BEEF-vdW run on L11 PtCu (R-3m) finished: formation enthalpy = -0.16 eV per atom
LDA run on ZrSn₂Se₆ (#12) finished: formation enthalpy = -0.62 eV per atom